Calculated properties

Formula & Space group & System & Functional & Result \\
\hline
Na2LaTlI6 & R3 & at 3 GPa & HSE06 & calculated smallest direct gap 3.756 eV \\
La$_3$OSn & No. 44 & - & HSE06 & calculated band gap 0.00 eV \\
C$_6$CrMoSi$_4$ & No. 156 & - & r2SCAN & density of states within about 0.4 eV of the Fermi level 0.199 states/eV per atom; spin polarisation near the Fermi level 13.86 %; largest spin moment on one atom 1.953 μB \\
GaHfPt$_2$ & No. 194 & biaxial ε$_∥$ = +0.75%, (11-20) plane & r2SCAN & density of states within about 0.2 eV of the Fermi level 0.379 states/eV per atom; energy relative to the unstrained cell 1.741 meV/atom; mean in-plane stress, positive in tension 2.162 GPa \\